{"formula": "Sc5HfN4 (100) surface", "sg": "C2/m, monoclinic", "xc": "r²SCAN", "surface energy [J m-2]": 1.21}
{"formula": "MgNb2Al4", "sg": "I4/mmm, tetragonal", "xc": "r²SCAN", "K_0 [GPa]": 110}
{"formula": "MgPd5Te", "sg": "P4/mmm", "xc": "r²SCAN, for its lowest face", "E_surf [J m-2]": 1.04, "work function [eV]": 4.93}
{"formula": "OsGa15Si8Te8", "sg": "C2, monoclinic", "xc": "r²SCAN+rVV10", "K_0 [GPa]": 60}